First-principles data

## tetragonal Bi₈Cd₄Li₇Mg₄Na in I-4m2, #119
r2SCAN+rVV10 results
formation energy: -0.4 eV per atom

## monoclinic titanium(III) oxide in C2/c, #15
r2SCAN+U results
computed Kane energy of the transition across the least direct gap: 0.02 eV
computed height of the onset of absorption above the band gap: 0.10 eV
birefringence at 589 nm: 0.183
refractive index at 589 nm: 2.33

## DyZnGa in P-6m2
phonons alone in r2SCAN, at 300 K results
mean free path of electrons at 300 K: 26.4 nm

## rhombohedral Ca₂InIr₃(0001) surface in R-3m, #166
r2SCAN meta-GGA results
work function: 3.1 eV